a fit to the RPA's screening (on r2SCAN's bands) predicts that Rb2MgZn2Si2H10 [C2/c] has a range-separation parameter μ of 1.14 Å⁻¹. r2SCAN gives AgNpO₄ [Pbcm, no. 57] a volume of 14 Å³ per atom. r2SCAN predicts that Cr₂SnF₇ [P2, no. 3] has a G of 23 GPa and a Young's modulus of 55 GPa. r2SCAN gives the (101) surface of AgSi2P3 [Cc] a specific surface energy of 0.7 J/m². r2SCAN gives the (210) facet of Al₈F₂₅ [P4̄2m, no. 111] (remark: may be polar) a specific surface energy of 0.9 J/m². r2SCAN+rVV10 predicts that the (131) facet of Sm₃Ru₂In [Cmcm, no. 63] has a work function Φ of 3.1 eV. r2SCAN+U predicts that Hf2TiO6 [P21/c] has a bulk modulus B of 168 GPa. r2SCAN predicts that Co₃NiSi₄ [Pm, no. 6] has a bulk modulus B of 195 GPa. r2SCAN predicts that TaRh6In5 [P4/mmm] has a G of 61 GPa and a Young's modulus of 165 GPa. r2SCAN+U gives CrVO3 [R32] a magnetization M of 0.0 μ_B/atom. r2SCAN gives BaSrPd3P3 [Immm] a volume of 20 Å³ per atom. r2SCAN predicts that NiAs-type IrSn has a formation energy from the elements of -0.2 eV atom⁻¹. r2SCAN predicts that YCuMg₂S₄ [Cmcm, no. 63] has a formation energy from the elements of -1.6 eV atom⁻¹. a search for hops corrected in HSE06 (with a learned potential, which alone relaxed some or all structures) gives Ba₄O(O₂)₃ [P4mm, no. 99] (ion: Cu, by: interstitial, directions: 1) an Em (Cu_i, lowest-barrier path, HSE06) of 1.00 eV. r2SCAN+rVV10 gives ZnBe₄Se₅ [P2₁, no. 4] a formation energy from the elements of -0.9 eV atom⁻¹. r2SCAN+rVV10 predicts that LiBiTeSe [R3m] has a density of 6.60 g/cm3, an energy above the convex hull of competing phases of 36 meV per atom and a crystal binding energy relative to isolated atoms of 3.05 eV atom⁻¹. r2SCAN predicts that the (101) facet of Lu₂Si₃O₃N₄ [P4̄2₁m, no. 113] has a specific surface energy of 1.7 J/m². r2SCAN gives NaCu₃Zr₂O₆ [P6₃/mcm, no. 193] a formation energy from the elements of -2.3 eV atom⁻¹. r2SCAN gives CsNbTeO₆ [P312, no. 149] a density of 4.52 g/cm3, an energy above the convex hull of competing phases of 102 meV per atom and a crystal binding energy relative to isolated atoms of 4.92 eV atom⁻¹. r2SCAN+rVV10 gives the (311) facet of ordered NbPtIn₀.₇₅Ga₀.₂₅ [P4̄3m, no. 215] (remark: may be polar) a specific surface energy of 2.3 J/m². r2SCAN gives the (012) facet of TaW₂Co₂NiB₃ [Pnma, no. 62] (spin polarization neglected) a specific surface energy of 3.8 J/m². r2SCAN predicts that the (100) surface of ZnBe2S3 [Cmc21] has an ionization potential (IP) of 6.9 eV. r2SCAN predicts that NaW₃C₂N₂ [P3̄m1, no. 164] has a volume of 11 Å³ per atom. r2SCAN+rVV10 gives the (001) surface of CsHf3ZrN5 [Pm] (remark: perhaps lowered by a distortion) a specific surface energy of 0.2 J/m².